Computed values

Formula & Symmetry & Functional & Largest local d moment surviving at long times in the paramagnet [μ_B] & Maximum instantaneous local moment of a d shell [μ_B] & Quasiparticle mass renormalisation \\
\hline
orthorhombic TiTaCo$_{4}$Ni$_{2}$ & #25 & PBEsol+DMFT & 0.348 & 1.605 & 1.539 \\